Calculated properties

We ran DD-PBE0 on r2SCAN geometries on Ni interstitial in amorphous SiOCN with an H content of 11% (most stable site in each amorphous cell, cell-averaged) (remark: not checked against measurements; the glass is a bond-switching model) and found that its (2+/+) level relative to the valence band maximum is 2.30 eV and its (+/0) level relative to the valence band maximum is 3.74 eV.
When a C atom (in C6H18N3Sn; bonded to 3 H and N; one of 6 alike) of reacted Sn(NMe2)4 (split into C6H18FN3Sn (with F from the slab, with no bond to the surface) and C2H6N (on Si)) on F–Si(100)(2×1) with one Si–F bond per dimer atom (θ = 0.85 nm⁻²) is calculated with PBEsol ΔSCF on r2SCAN+rVV10 geometries (remark: its lab check passed, but had no case like this; other products may be lower), the C 1s binding energy (referenced to the vacuum level of the adsorbate-free surface, calibrated to one measured line) is 291.42 eV.
When the ZrB₂/o-Hf₀.₅Zr₀.₅O₂/ZrB₂ stack in short circuit ((001)-oriented Pca2_1 film, B-terminated (0001) electrodes) (t_FE = 8 cation layers, ordered alloy, ZrB₂ (AlB₂ type) strained to match the FE, single domain, abrupt electrode/FE interfaces, P = 0 for cubic fluorite) is calculated with PBEsol on r2SCAN+rVV10 geometries (remark: the same calculation in r2SCAN+rVV10 missed its lab check; includes any change in the interface's bonding), the electron barrier change ΔΦ_n upon polarization switching (away from the electrode minus toward it) is -0.76 eV.
We ran r2SCAN+rVV10 on a 6-atom Pd cluster on TiN(111), with a full layer of O in the places of the next N (lowest form found, unreacted with the surface) (remark: this method missed its lab check; an idealized termination) and found that its cluster binding energy per atom vs. separated adatoms on the surface (positive = bound) is 0.88 eV, its energy cost of splitting off one atom as an isolated adatom is 1.29 eV, its per-atom atomisation energy of the adsorbed cluster into gas-phase atoms, leaving the clean slab is 2.70 eV, its ΔE of fission into supported clusters of size 4 and 2 is 2.08 eV and its ΔE of fission into supported clusters of size 3 and 3 is 3.22 eV.
We ran ωB97X-D3(BJ) on the transition state of the gas-phase protolysis Hf(CH3O)Cl3 + CH3OH → Hf(CH3O)2Cl2 + HCl (singlet path) and found that its breaking Hf–Cl bond length is 2.86 Å, its breaking-bond Hf-Cl MBO is 0.32, its breaking H–O bond length is 1.51 Å, its breaking-bond H-O MBO is 0.15, its d(Hf–O) of the forming bond is 2.00 Å and its Mayer bond order of the incipient Hf···O bond is 0.82.
When an O atom (bonded to 2 Ga and 1 Zn at 1.82 to 1.89 Å) in amorphous In-Ga-Zn oxide (In:Ga:Zn = 1:3:6) (defect-free, quenched sample 6) is calculated with LAK on r2SCAN geometries (remark: such values missed their lab check; a learned potential made the glass), the nuclear quadrupole coupling constant C_Q of ¹⁷O is 4.30 MHz.
We ran r2SCAN+rVV10 on the etch step *HfF4 + *O + HF(g) + H2O(g) → *HfF4-F + *O-H + H2O(g) (HF splitting its H-F bond over HfF4 and O, with H2O as the proton's relay) on fluorinated m-HfO₂(1̄11) with 18.3 F/nm² (initial bond lengths at one Hf site: Hf–O 1.96, 1.98, 2.22 Å, Hf–F 2.01, 2.05, 2.14, 2.34 Å, cell area 1.31 nm²) (remark: not checked against measurements; an adsorbed atom ends beneath the surface; other bonds change too; the surface is metastable, as it has a lower form) and found that its energy of reaction at the most favorable site found, from isolated reactants to desorbed products is -0.16 eV.
When F⁻-mediated splitting of Si(OH)₂F-OSi(OH)₃ (SiO₂ model cluster) at its Si–O bond under aqueous conditions (6 additional explicit water molecules, 1 M etchant, associative mechanism) is calculated with ωB97M-V/SMD//B3LYP-D4 (remark: this method missed its lab check), the electronic energy change on forming the reactant complex from the isolated reactants is -91.3 kJ/mol, the electronic energy of the first transition state (Si-F bond formation) relative to the separated reactants is -70.8 kJ/mol, the ΔE_elec of the intermediate (adduct) vs. separated reactants is -102.5 kJ/mol, the relative electronic energy of TS2 (Si-O scission, separated reactants as zero) is -38.3 kJ/mol and the product complex (PC) electronic energy relative to infinitely separated reactants is -94.3 kJ/mol.
We ran r2SCAN+rVV10 on the etch step (*N)SiF3 + CH3F(g) → *N(CH3) + SiF4(g) (CH3F breaking the last Si-N back bond; once the site has reacted with 2 HF) on amorphous Si₃N₄ surface bearing 4.3 fluorine atoms and 4.3 NH groups per square nanometer (initial d(Si-F) = 1.57, 1.58, 1.58 Å and d(Si-N) = 1.67 Å at the reacting Si, 1.67 Å bond broken, cell area 1.16 nm²) (remark: not checked against measurements; one patch of a glass that a learned potential made; one site of one small amorphous model; the surface is metastable, as it has a lower form) and found that its reactant adsorption energy (negative if bound) is -0.44 eV.
When Ca replacing Ni (Ca_Ni) in Al₃Ni₂ [No. 164] (Δμ_i ≤ 0 and vacancy E_f ≥ 0 as the only bounds on the rich limits, no limits from other compounds) is calculated with PBEsol on r2SCAN geometries (remark: not checked against measurements), the heat of solution of bulk calcium at the Ni-rich limit is 4.57 eV and the heat of solution of bulk calcium at the Al-rich limit is 3.02 eV.
When an In atom (neighbours O at 2.07, 2.17, 2.40, 2.42 and 2.55 Å; H at 1.73 Å; nearest metal Zn at 3.21 Å; 1.73 Å from the defect) at an O vacancy holding two H (charge 0; as two H on metals; the missing O was bonded to 2 In and 2 Zn; nearest metals Zn at 1.8 Å, In at 2.2 Å, In at 2.4 Å, Zn at 2.6 Å and Ga at 3.3 Å) in amorphous In-Ga-Zn oxide (In:Ga:Zn = 1:1:2) is calculated with r2SCAN ΔSCF (remark: not checked against measurements; a learned potential made the glass), the In 3d binding energy relative to the average for indium in the defect-free film is 0.12 eV.
When acetic acid adsorbed on AlN(10-10), with one OH on each top Al and one H on each top N (coverage 1.08 per nm², intact) is calculated with HSE06-D3//r2SCAN+rVV10 (remark: not checked against measurements; the surface is metastable, as it has a lower form), the adsorption energy, negative when adsorption is favourable is -0.86 eV.